{"compound": "PtS2", "system": "sheet, two layers, turned 180°, S over S", "method": "PBE+D3(BJ)", "interlayer binding energy of the bilayer [J m⁻²]": 0.261}
{"compound": "Nb2TiCN2", "space_group": "Pm", "method": "r2SCAN", "volume [A^3/atom]": 11.3}
{"compound": "LaLuY2O6", "space_group": "P3m1", "system": "2/2 superlattice", "method": "PBE", "volume [A^3/atom]": 14.2}
{"compound": "MnFe3Ni3Co", "space_group": "Pmm2", "system": "2 + 2 superlattice", "method": "PBEsol", "net spin moment [μ_B/atom]": 1.70}
{"compound": "GaTe", "system": "sheet, two layers, parallel, Te over a hollow", "method": "PBE+D3(BJ)", "remark": "doubtful", "VBM depth below vacuum [eV]": 4.81}
{"compound": "TaVN2", "space_group": "Imm2", "method": "PET-OMat-S (machine-learned potential)", "volume [A^3/atom]": 9.9}
{"compound": "Ga2Al2As3Sb", "space_group": "C2", "method": "PET-MAD-S 1.6 (machine-learned potential)", "bulk modulus B0 [GPa]": 63}
{"compound": "LaLuTa2O8", "space_group": "C2", "system": "1/1 superlattice", "method": "SevenNet-0 (machine-learned potential)", "Hill-averaged shear modulus GH [GPa]": 56.61, "polycrystalline Young's modulus (Hill) [GPa]": 149.5, "highest phonon frequency at q = 0 for the cell used in the calculation [cm⁻¹]": 778.5, "Poisson's ratio (Hill)": 0.320, "isotropic aggregate VP [km/s]": 5.011, "polycrystalline transverse sound velocity [km/s]": 2.576}
{"compound": "Nb4AlGaC2", "space_group": "P-6m2", "system": "3 + 3 superlattice", "method": "PBE", "formation energy from the elements [eV atom⁻¹]": -0.60}
{"compound": "HfTiSe2Te2", "space_group": "P3m1", "method": "PBE+D3(BJ)", "remark": "doubtful", "DOS near EF (about ±0.4 eV) [states/eV per atom]": 0.358}
{"compound": "Sn2Si2CGe3", "space_group": "Pmm2", "method": "MACE-MPA-0 (machine-learned potential)", "bulk modulus B0 [GPa]": 57}
{"compound": "CsCl-type CuPd", "system": "1/1 superlattice", "experiment": "CuPd (β, cP2, Pm-3m): a = 2.96 Å", "method": "PBE", "calculated density [g/cm³]": 10.30, "mean NN distance [Å]": 2.611, "cell parameter a [Å]": 3.015, "average distance from Pd to its 12 nearest neighbors [Å]": 2.746, "average distance from Cu to its 12 nearest neighbors [Å]": 2.746}